First-principles data

With DFT (LDA), we obtain for V₅TiS₆ (P3̄1m) a theoretical band gap of 0.0 eV.
With BLYP, we obtain for SnSc₂MgO₆ (P3̄m1) a theoretical band gap of 0.9 eV.